At the PET-OMat-S (machine-learned potential) level, SiC3 (#9) shows a mixing energy relative to Si and C in the Ia-3 structure of 69.81 meV/atom. At the PBEsol level, Si7C (#146) (remark: doubtful: it includes the strain energy of another functional's geometry) shows a mixing energy relative to Si and C in the Ia-3 structure of 40.02 meV/atom. According to PBE, SiC (Iba2) has a mixing energy relative to Si and C in the Ia-3 structure of 3.650 meV/atom.